Simulation summary

## conversion of the ring species cyclo[CCHCH(O)CHCHCH]* to cyclo[CCCH(O)CHCHCH]* with release of H* onto Ir(211)
harmonic transition-state theory on optB88-vdW//rev-vdW-DF2 results
remark: the same calculation in rev-vdW-DF2 missed its lab check on barriers
log10 of the forward rate constant in s⁻¹ at 200 °C: 8.0
log10 of the forward rate constant in s⁻¹ at 300 °C: 9.0
log10 of the forward rate constant in s⁻¹ at 400 °C: 9.6
log₁₀(k_−1/s⁻¹), reverse step, per site with θ = 1 for each reacting adsorbate, T = 300 °C: 5.4

## a 5-atom Sn cluster on bare α-Al2O3(0001), lowest form found, unreacted with the surface
GGA-PBEsol results
remark: the same calculation in r2SCAN+rVV10 missed its lab check; the program warned about an electronic state; the flat form isn't level
Eb/n relative to isolated gas-phase atoms (positive = bound): 3.14 eV

## amorphous form of InGaZnO4, Zn atom (bonded to 4 O; 3.75 Å from the defect) at an O vacancy holding one H (charge +1; as H on metal; the missing O was bonded to 1 In, 1 Ga and 1 Zn; nearest metals In at 1.9 Å, Ga at 2.3 Å, Zn at 2.4 Å, In at 2.8 Å and In at 3.4 Å)
HSE06 on r2SCAN geometries results
remark: such values missed their lab check; a learned potential made the glass
electric quadrupole interaction constant C_Q(⁶⁷Zn): 18.9 MHz

## tetragonal Mo5Si3 (molybdenum silicide) (I4/mcm), vacancy on the Si sublattice, Wyckoff position 4a of Si
LAK + defect scattering theory results
remark: not checked against measurements; may not be converged with the cell's size
Δρ0,avg/c in the dilute limit: 15.8 μΩ cm per at.%

## dipolar dissociation (DD) channel e⁻ + CHBrI2 → H⁻ + [CBrI2]⁺ + e⁻ (gas phase)
CCSD(T)//ωB97X-D3(BJ) results
remark: not checked against measurements
Eth (thermochemical, 0 K): 10.74 eV

## amorphous SiO2 of low density, one H2O molecule, at one cell's bottleneck, in a ring of 9 Si and 9 O atoms, centred 2.33 Å from the nearest atom of the undisturbed glass, closest contact H to O 1.86 Å
transition-state theory on r2SCAN+rVV10 results
remark: not checked against measurements; the glass is a bond-switching model; uncertain by an order of magnitude or more; a real film may be far more permeable
log10 of that cell's dilute-gas permeability in mol/(m s Pa) at 200 °C: -15.8
log10 of that cell's dilute-gas permeability in mol/(m s Pa) at 400 °C: -15.6
log10 of that cell's dilute-gas permeability in mol/(m s Pa) at 900 °C: -15.2

## gaseous SiMe(CF3), name: methyl(trifluoromethyl)silicon
ωB97M-V without VV10//ωB97X-D3(BJ) results
remark: not checked against measurements
mean electronic polarisability at zero frequency: 8.86 Å^3

## anatase-phase TiO2 in which 1 Be and 1 W replace Ti atoms in a cell of 8 formula units, most stable configuration found, cell and ions fully relaxed, P1 symmetry, ideal anatase axes (a ≤ b), single-domain response at fixed strain, T = 0 K
DFT-LDA results
remark: the same calculation in r2SCAN+rVV10 missed its lab check; the cell is polar, so this may be a frozen ferroelectric's response
mean static dielectric constant ε0: 34.3
static εr (E ∥ a): 39.7
static permittivity in the b direction: 39.9
c-axis static κ: 23.3

## Gd-substituted Pbca Hf0.5Zr0.5O2 (antipolar orthorhombic), Gd/(all cations) = 6.25%, compensating O vacancy site fraction = 1.56%, lattice-matched to the polar phase's (001) plane under +1% biaxial strain, own minimum-energy orientation, cation disorder from a single Hf15Zr15Gd2O63 SQS
r²SCAN results
remark: not checked against measurements
relative energy (polar Pca2_1 film = 0): -10.8 meV per formula unit

## SiClI2_ads → SiI2_ads + Cl_ads on silicon-terminated CoSi2(111)
harmonic transition-state theory on optB88-vdW//rev-vdW-DF2 results
remark: the same calculation in rev-vdW-DF2 missed its lab check on barriers
log10 of the forward rate constant in s⁻¹ at 200 °C: 9.5
log10 of the forward rate constant in s⁻¹ at 300 °C: 10.0
log10 of the forward rate constant in s⁻¹ at 400 °C: 10.4
log₁₀(k_−1/s⁻¹), reverse step, per site with θ = 1 for each reacting adsorbate, T = 300 °C: 10.3

## the gas-phase ion-pair formation e⁻ + SiFBr2 → SiBr2⁺ + F⁻ + e⁻
B2GP-PLYP-D3(BJ)//ωB97X-D3(BJ) results
remark: not checked against measurements
Eth (thermochemical, 0 K): 10.43 eV

## appearance of V⁺ from gas-phase VO under electron impact (co-products: O + 2 e⁻)
r2SCAN-D4//ωB97X-D3(BJ) results
remark: not checked against measurements
Eth (thermochemical, 0 K): 13.50 eV

## Mg-doped wurtzite ZnO with Mg on 75% of cation sites, zero stress, one Mg36Zn12O48 special quasirandom structure (SQS)
r²SCAN results
remark: not checked against measurements
√(C33^D/ρ): 7.52 km/s

## zinc blende InP (F-43m), As atom occupying an In lattice site, q = +2, defect density 1×10²⁰ cm⁻³, without phonon-carrier scattering
HSE06 (partly with r2SCAN force constants) + T-matrix and Boltzmann transport results
remark: the same calculation in r2SCAN missed its lab check on dopants that give free carriers; the defect's scattering is probably a little low
mean defect scattering rate of 0.5 THz phonons: 0.014 ns⁻¹
mean defect scattering rate of 1 THz phonons: 0.31 ns⁻¹
mean defect scattering rate of 1.5 THz phonons: 4.7 ns⁻¹
mean defect scattering rate of 2 THz phonons: 48 ns⁻¹
mean defect scattering rate of 3 THz phonons: 83 ns⁻¹

## 4H-SiC (P63mc), interstitial O, with the pure elements as reservoirs
rev-vdW-DF2 with HSE06 band edges results
remark: a lower state may be missing; not checked against measurements
formation energy with the Fermi level at midgap: 1.09 eV
equilibrium charge state for a mid-gap Fermi level: 0.00 e

## bixbyite In2O3 (Ia-3), Mo on In's site, on the In site with 6 O neighbours at a mean 2.19 Å, net spin 0 μB at charge +3 and 1 μB at charge +2
r2SCAN + one-dimensional multiphonon theory with HSE06 coupling results
remark: from an extrapolated curve; other routes probably dominate; such values missed their lab check badly, and real capture can be far faster
electron capture cross section by direct multiphonon emission at room temperature for the defect in charge state +3: 2.7e-15 cm²

## orthorhombic KGa intermetallic (Pnma), r2SCAN-relaxed structure, b < c < a
GGA-PBEsol results
areal ballistic conductance for transport normal to the (111) plane: 0.214 ×10¹⁵ S/m²

## reaction MoH(Cp)* → Mo(Cp)* + H* on Mo(111)
rev-vdW-DF2 results
remark: this method missed its lab check
activation barrier relative to the adsorbed reactant: 0.13 eV

## a-SiO_x with x = 1.5 (simulation cell: Si44O66), reaction Si-O + HF → Si-F + H-O of one molecule with one Si-O bond, at one 1.65 Å bond picked for a low product, with the attacked Si bonded to 2 O and 2 Si, and the leaving O to 2 Si at an angle of 153° to the bond
rev-vdW-DF2 on r2SCAN+rVV10 geometries results
remark: barely checked against measurements; the glass is a bond-switching model; probably about 0.2 eV too low, to judge by coupled cluster on molecules
relative TS energy ΔETS (w.r.t. the gas-phase reactant and guest-free glass): 0.50 eV
reaction barrier measured from the molecule's most stable state beside the bond: 0.84 eV

## C (Fd-3m), Al on C's site, charge +1, 2 unpaired electrons, no free-carrier scattering, 1e20 defects/cm³
HSE06 (partly with r2SCAN force constants) + T-matrix and Boltzmann transport results
remark: the same calculation in r2SCAN missed its lab check on dopants that give free carriers; leaves out scattering by the defect's spin or reorientation; rough, as its spin state depends on the k-points
κL at 200 K: 1380 W/(m K)
κL at 400 K: 549 W/(m K)
κL at 600 K: 450 W/(m K)

## SiHF3(ads) → SiHF2(ads) + F(ads) on Si-terminated C54-phase TiSi2(111)
harmonic transition-state theory on r2SCAN+rVV10//rev-vdW-DF2 results
remark: the same calculation in rev-vdW-DF2 missed its lab check on barriers; a pose with a barely broken bond is lower; a lower path, on which other bonds change too, may exist
log10 of the forward rate constant in s⁻¹ at 200 °C: -1.0
log10 of the forward rate constant in s⁻¹ at 300 °C: 1.2
log10 of the forward rate constant in s⁻¹ at 400 °C: 2.8

## electron-attachment-induced fragmentation of vapor-phase WBr6 into WBr5⁻ and neutral Br
PBE0-D3(BJ)//ωB97X-D3(BJ) results
remark: not checked against measurements
Eth (thermochemical, 0 K): -1.95 eV

## polar orthorhombic (Pca21) ZrO2 with Mn on 6.25% of the cation sites and compensating vacancies on 3.12% of the O sites, stress-free, one quasi-random Zr30Mn2O62 cell
r2SCAN+rVV10 results
effective coordination number of manganese: 5.5
mean bond length at Mn sites: 2.164 Å
effective coordination number of zirconium: 6.6
mean bond length at Zr sites: 2.139 Å
effective coordination number of oxygen: 3.4
mean bond length at O sites: 2.139 Å

## electron-attachment-induced fragmentation of vapor-phase SeHBr into SeBr⁻ and neutral H
B2GP-PLYP-D3(BJ)//ωB97X-D3(BJ) results
remark: not checked against measurements
Eth (thermochemical, 0 K): 0.49 eV